{"formula": "WTc2C3", "sg": "P-62m", "xc": "r2SCAN meta-GGA", "magnetic moment [μB/atom]": 0.00}
{"formula": "Na2ZnSnSe4", "sg": "I-4", "xc": "r2SCAN+rVV10", "magnetic moment [μB/atom]": 0.00}
{"formula": "CsZnMoF6", "sg": "Imma", "xc": "DFT (PBE)", "magnetic moment [μB/atom]": 0.00}
{"formula": "Rb2CeF6", "sg": "Cmcm", "xc": "r2SCAN+U", "magnetic moment [μB/atom]": 0.00}
{"formula": "Li2BaSi2", "sg": "I4/mmm", "xc": "r2SCAN meta-GGA", "magnetic moment [μB/atom]": 0.00}
{"formula": "LuCoGaH2", "sg": "P-6m2", "xc": "r2SCAN+rVV10", "magnetic moment [μB/atom]": 0.05}
{"formula": "TbRhIn", "sg": "P-62m", "xc": "DFT (PBE)", "remark": "4f moments left out", "magnetic moment [μB/atom]": 0.00}
{"formula": "NiCoFe2Se8", "sg": "P21/c", "xc": "r2SCAN+rVV10", "magnetic moment [μB/atom]": 0.00}
{"formula": "KRuAs", "sg": "P4/nmm", "xc": "r2SCAN meta-GGA", "magnetic moment [μB/atom]": 0.00}
{"formula": "CuGaTeI", "sg": "P3m1", "xc": "r2SCAN+rVV10", "magnetic moment [μB/atom]": 0.00}
{"formula": "CaAs2O6", "sg": "P-31m", "xc": "DFT (PBE)", "magnetic moment [μB/atom]": 0.00}
{"formula": "Ca2CrReO6", "sg": "Fm-3m", "xc": "r2SCAN meta-GGA", "magnetic moment [μB/atom]": 0.10}